DFT results

Crystal; System; Theory; Remark; Gibbs free energy change ΔG from the free reactants to the 7th intermediate (adduct) at 25 °C [kJ/mol]; ΔG(TS7) vs. separated reactants, Si–N bond breaking, T = 25 °C [kJ/mol]; G_rel of the product complex (25 °C, reference: infinitely separated reactants) [kJ/mol]
the aqueous cleavage of the Si-N bond of SiF2-NH in the ring SiF2NH(SiH2NH)2 (a cluster model of silicon nitride) by water (helped by H3PO4); 3 further explicit waters, etchant at 1 mol/L, associative path; ωB97M-V/SMD//B3LYP-D4; this method missed its lab check; 21.0; 36.1; -30.2